Q: What does DFT-r2SCAN give for monoclinic SnCdAg<sub>2</sub>Te<sub>3</sub>S [Cm]?
A: The V/N is 31.3 A^3/atom.

Task: estimate the Boltzmann equation in r2SCAN+U, with As's mass set to 50.9 result for Cu5O2(AsO4)2 [P-1] (temperature: 300, grain: 20, mass of: As, mass: 50.9).
Answer: average frequency-normalised phonon broadening at 300 K from Boltzmann transport in r2SCAN+U with a modified mass for one element 3.95 %, relative coherence contribution to the lattice thermal conductivity at 300 K (BTE, r2SCAN+U, mass of one element modified) 17.30 %, relative contribution of four-phonon processes to the scattering of heat-carrying modes at 300 K, from the r²SCAN+U Boltzmann transport equation with the atomic mass of one element modified 21.8 % and phonon mean free path at 50% cumulative lattice thermal conductivity at 300 K (BTE, r2SCAN+U, one element's mass changed) 27.6 nm

Q: What does r2SCANh give for Cu2BeGeS4 [I-4]?
A: The ΔH<sub>f</sub> is -0.66 eV atom⁻¹.

Task: estimate the Boltzmann equation in the hybrid HSE06, with Ge's mass set to 24.3 result for Mg2SnGeN4 [Pmn21] (temperature: 300, grain: 20, mass of: Ge, mass: 24.3).
Answer: direction-averaged κ<sub>L</sub> (20 nm grains, 300 K, HSE06 phonon BTE, one element's mass modified) 6.94 W/m-K

Q: What does r2SCAN+DMFT at 600 K with no U on the anions give for rhombohedral Ni<sub>4</sub>MgO<sub>8</sub> [R-3m] (double counting: following, bands: r2scan, kelvin: 600, wavelength: 633)?
A: The DMFT reflectance at 633 nm is 38 %, the DMFT-calculated linear absorption coefficient for 633 nm light is 17.1 per μm, the E(α = 5 μm⁻¹) in DMFT (insulator) is 1.6 eV and the α<sub>sol</sub> (200 nm film, DMFT) is 65 %.

Task: estimate the DFT-r2SCAN result for trigonal Al<sub>2</sub>CaSi<sub>2</sub> [P-3m1].
Answer: current spin polarisation (positive for majority spin) 0.00 %, minimum plasma frequency over all directions 0.90 eV, largest principal value of the plasma frequency tensor 1.52 eV, ρλ product 115.8 10⁻¹⁶ Ω m², ρλ along the best axis 94.3 10⁻¹⁶ Ω m² and highest ρλ among the transport axes 212.3 10⁻¹⁶ Ω m²

Q: What does r2SCAN+rVV10 give for tetragonal Si<sub>2</sub>BAs [I-42d]?
A: The density is 3.65 g/cm^3, the energy above the convex hull of competing phases is 8 meV per atom and the atomization energy per atom is 4.85 eV atom⁻¹.

Task: estimate the DFT-HSE06 result for orthorhombic ZrCuTlS<sub>3</sub> [Cmcm].
Answer: calculated E<sub>g</sub> 1.55 eV

Q: What does DFT-r2SCAN give for tetragonal ordered Hf<sub>0.75</sub>Zr<sub>0.25</sub>O<sub>2</sub> [I-42m]?
A: The maximum directional lattice thermal conductivity at 300 K from the Boltzmann transport equation with r2SCAN is 3.27 W/m-K.

Q: What does DFT-r2SCAN give for orthorhombic calcium hafnate [Pnma] (temperature: 1900, phases: crystal)?
A: The DFT-MD volume of the crystalline solid at 1900 K is 13.58 A^3/atom.

Q: What does r2SCAN+U give for monoclinic NiV<sub>2</sub>O<sub>6</sub> (nickel metavanadate) [C2/m] (remark: the magnetic order is undecided)?
A: The net magnetization is 0.00 Bohr magnetons per atom.

Task: estimate the r2SCAN+rVV10 result for monoclinic InCdAgS<sub>3</sub> [Cc].
Answer: calculated direct gap E<sub>g</sub>^dir 0.74 eV

Q: What does DFT-r2SCAN give for tetragonal Ba<sub>2</sub>OTe [P4/nmm]?
A: The net magnetization is 0.00 Bohr magnetons per atom.

Task: estimate the r2SCAN+rVV10 result for orthorhombic Ti<sub>2</sub>ErNaO<sub>6</sub> [Pmn2<sub>1</sub>] (remark: 4f levels left out).
Answer: calculated E<sub>g</sub> 2.93 eV

Q: What does DFT-r2SCAN give for orthorhombic Ga<sub>3</sub>La<sub>4</sub>Ge [Pmm2]?
A: The rigidity modulus is 31 GPa and the E is 79 GPa.

Q: What does r2SCAN+rVV10 give for the (110) cubic AgYSb surface [F-43m]?
A: The γ<sub>surf</sub> is 0.60 J/m^2.

Task: estimate the DD-RSH-CAM with spin-orbit coupling result for monoclinic La<sub>2</sub>OS<sub>2</sub> [P2<sub>1</sub>/c].
Answer: calculated E<sub>g</sub> 3.74 eV

Q: What does r2SCAN+rVV10 give for the (112) tetragonal GaIn<sub>2</sub>Na surface [P4/mmm]?
A: The vacuum work function is 3.31 eV.

Q: What does DFT-r2SCAN give for the (010) orthorhombic CdLuCsTe<sub>3</sub> surface [Cmcm]?
A: The γ<sub>surf</sub> is 0.19 J/m^2.

Q: What does DFT-r2SCAN give for Ca3Pr3Si4 [Amm2]?
A: The ρ<sub>ph</sub>(300 K) along the best-conducting direction (r2SCAN) is 79.67 μΩ cm.

Task: estimate the DFT-r2SCAN result for rhombohedral Sc<sub>8</sub>As<sub>4</sub>S<sub>3</sub> [R-3m].
Answer: rigidity modulus 58 GPa and E 143 GPa

Q: What does r2SCAN, for the best-conducting or the mean polarisation give for L10-ordered GaMn (remark: above a zero of ε1 at 0.54 eV that is too damped to count)?
A: The ħω_p of the lowest plasmon (most conductive polarisation or polarisation average) is 16.27 eV.

Q: What does ensemble Monte Carlo (on r2SCAN's valleys corrected by HSE06) give for Ge2SiAs3 [C2/m] (remark: with couplings borrowed from higher states)?
A: The electron drift velocity v<sub>d</sub> at E = 100 kV/cm is 0.47 10⁷ cm/s.

Task: estimate the DD-r2SCANH with spin-orbit coupling result for tetragonal ordered Cs<sub>0.5</sub>Rb<sub>0.5</sub>SH [I4/m].
Answer: DD-r2SCANH minimum direct gap minus fundamental gap 0.00 eV

Q: What does r2SCAN+rVV10 give for cubic La<sub>3</sub>LiSe<sub>4</sub> [Pm-3m]?
A: The bandwidth of hyperbolic dispersion is 0.00 eV, the C* value in CIELAB colour space is 8, the CIELAB lightness is 42, the a* (CIE 1976 L*a*b*) is -8, the b* color value (+ yellow, − blue) is 1 and the minimum plasma frequency over polarization directions is 4.06 eV.

Q: What does DFT-PBEsol give for hexagonal SnPdLu [P-62m]?
A: The rigidity modulus is 36 GPa and the E is 98 GPa.

Task: estimate the r2SCAN, at 300 K with vibrations result for tetragonal HfSc<sub>2</sub>N<sub>3</sub> [I4/mmm].
Answer: V(300 K) from r2SCAN with phonon contributions 11.51 A^3/atom

Task: estimate the DFT-r2SCAN result for monoclinic InV<sub>8</sub>C<sub>4</sub> [C2/m].
Answer: V/N 11.5 A^3/atom

Q: What does r2SCAN+U give for monoclinic Li<sub>4</sub>Co<sub>3</sub>FeP<sub>4</sub>O<sub>16</sub> [Pm]?
A: The net magnetization is 0.04 Bohr magnetons per atom.

Q: What does DFT-r2SCAN give for the (111) cubic Fe<sub>3</sub>Mo<sub>3</sub>C surface [Fd-3m]?
A: The γ<sub>surf</sub> is 2.45 J/m^2.

Q: What does DFT-r2SCAN give for monoclinic Pb<sub>3</sub>Sr<sub>2</sub>O<sub>8</sub> [C2/m]?
A: The net magnetization is 0.00 Bohr magnetons per atom.

Task: estimate the DFT-r2SCAN result for tetragonal Ga<sub>8</sub>Se [I4/mmm].
Answer: ΔH<sub>f</sub> 0.16 eV atom⁻¹